crystal & space group & functional & elastic constant (C11) [GPa] & elastic constant (C12) [GPa] & elastic constant (C13) [GPa] & elastic constant (C33) [GPa] & elastic constant (C44) [GPa] & elastic constant (C66) [GPa] \\
\hline
ZnAl5 & P4/mmm & r2SCAN & 153 & 64.3 & 65.6 & 137 & 40.8 & 41.6 \\